Computed values

Q: What does MACE-MPA-0 (machine-learned potential) give for Pb3Nb2O8 (space group R-3m) (on the lattice of Ba3Nb2O8) (remark: without LO-TO splitting)?
A: The ω_max(Γ) is 856 1/cm.

Task: estimate the rev-vdW-DF2 result for LiSnSb (space group P3m1, #156) (remark: without LO-TO splitting).
Answer: ω_max(Γ) 197 1/cm

Q: What does EAM (force field) give for TiCuAl (space group P63/mmc, #194) (remark: doubtful: it relaxed to a cell whose proportions differ from the given one's by over 8%; without LO-TO splitting)?
A: The ω_max(Γ) is 303 1/cm.

Task: estimate the DFT (r2SCAN) result for HgPbS2 (space group P-4m2, #115) (under 1 GPa) (remark: without LO-TO splitting).
Answer: ω_max(Γ) 259 1/cm